Calculated properties

We ran HSE06 on the Mn4WNb5 (110) surface (P4/mmm) (6.5 Å thick film) (remark: doubtful: it includes the strain energy of another functional's geometry) and found that its specific surface energy is 1.30 J/m2.
We ran r²SCAN-L on the point defect V_P (q = 0) in Y4AsP2 (P21/m) (28-atom cell, μ_i = μ_i(pure element)) (remark: doubtful: it includes the strain energy of another functional's geometry) and found that its formation enthalpy is 4.13 eV.